InAlP₂ (P-4m2) containing 1.4×10²¹ C atoms/cm³ in place of 12.5% of the In atoms, chemically ordered alloy, neutral supercell dopants, host r2SCAN lattice constants, m site symmetry, SOC neglected
functional: TASK on r2SCAN geometries
remark: not checked against measurements; another form is close in energy, and other methods may prefer it; one dopant per cell can't show mixed charge states
number of free carriers per dopant atom in the host bands: 0.00